Calculated properties

According to HSE12s, the (010) face of RuAgO₄ (P1̄) (14.4 Å thick) (remark: doubtful: it includes the strain energy of another functional's geometry) has a γ_surf of 0.18 J m⁻².
According to PET-OMat-S (machine-learned potential), the (010) face of NiAuZn₃ (P2₁/m) (3.7 Å thick) has a γ_surf of 0.98 J m⁻².
According to r2SCAN meta-GGA, the (100) surface of BaMnFeP2 (I-4m2) (3.8 Å film) has a γ_surf of 0.83 J m⁻².
According to SevenNet-0 (machine-learned potential), the (112̄0) face of IrCo₂Pt (R3̄m) (5.3 Å thick) has a γ_surf of 2.50 J m⁻².
According to HSE06 hybrid DFT, the (100) face of MgCoGe (P4/nmm) (9.6 Å thick) (remark: doubtful: it includes the strain energy of another functional's geometry) has a γ_surf of 1.64 J m⁻².
At the r2SCAN meta-GGA level, the (112̄0) face of PtNiAgAl₃ (P3m1) (8.6 Å thick) shows a γ_surf of 1.34 J m⁻².
At the r2SCAN meta-GGA level, the (010) face of MgSc₅N₆ (C2/m) (4.7 Å thick) shows a γ_surf of 3.26 J m⁻².
According to HSE06 hybrid DFT, the (010) face of Sr₃In₄Ga₂ (C2/m) (9.7 Å thick) (remark: doubtful: it includes the strain energy of another functional's geometry) has a γ_surf of 0.72 J m⁻².
At the BEEF-vdW level, the (001) face of Co₂Ni (I4₁/amd) (10.3 Å thick) (remark: doubtful: it includes the strain energy of another functional's geometry) shows a γ_surf of 2.35 J m⁻².
At the SOGGA level, the (110) face of Zr₅C₂N₃ (I4/mmm) (4.6 Å thick) (remark: doubtful: it includes the strain energy of another functional's geometry) shows a γ_surf of 1.86 J m⁻².
According to TM, the (101̄0) face of Mg₃Sc₃Pd₂Au (P6̄2m) (6.2 Å thick) (remark: doubtful: it includes the strain energy of another functional's geometry) has a γ_surf of 1.48 J m⁻².
At the HSE06 hybrid DFT level, the (101̄0) face of Cs₄BeP₂ (R3̄m) (5.2 Å thick) shows a γ_surf of 0.20 J m⁻².
At the DFT (PBEsol) level, the (100) face of CsCNSe (Pnma) (12.1 Å thick) shows a γ_surf of 0.12 J m⁻².
According to PET-MAD-S 1.6 (machine-learned potential), the (0001) face of Mo₃InS₃ (P6₃/m) (8.8 Å thick) has a γ_surf of 1.10 J m⁻².
According to DFT (PBEsol), the (101̄0) face of Ni₂CuIn₂ (P3̄m1) (14.3 Å thick) has a γ_surf of 1.66 J m⁻².
At the r2SCAN meta-GGA level, the (010) face of CrNiP (Pnma) (3.5 Å thick) (remark: not the ground state; doubtful) shows a γ_surf of 1.88 J m⁻².
According to DFT (PBEsol), the (11-20) surface of beta-SrCN2 (R-3m) (7.9 Å film) has a γ_surf of 0.59 J m⁻².
At the optB88-vdW level, the (010) face of SrS₂ (C2/c) (4.5 Å thick) (remark: doubtful: it includes the strain energy of another functional's geometry) shows a γ_surf of 0.83 J m⁻².
At the TM level, the (100) face of Ta₂PtPd₄ (C2/m) (8.9 Å thick) (remark: doubtful: it includes the strain energy of another functional's geometry) shows a γ_surf of 2.62 J m⁻².
According to DFT (PBEsol), the (110) face of Zr₃Ti₂Ag (P4/mmm) (4.3 Å thick) has a γ_surf of 1.57 J m⁻².
According to PET-OMat-S+D3(BJ) (machine-learned potential), the (001) surface of MgV4S8 (F-43m) (9.7 Å film) has a γ_surf of 0.57 J m⁻².
According to r2SCAN meta-GGA, the (100) face of Nb₇Mo (I4/mmm) (4.6 Å thick) has a γ_surf of 2.35 J m⁻².
At the PET-OMat-S (machine-learned potential) level, the (101̄1) face of Li₂CaAg₂As₂ (R3̄m) (7.5 Å thick) shows a γ_surf of 0.71 J m⁻².
At the HSE06 hybrid DFT level, the (10-10) surface of NiCu5 (P-3m1) (6.5 Å film) (remark: doubtful: it includes the strain energy of another functional's geometry) shows a γ_surf of 1.49 J m⁻².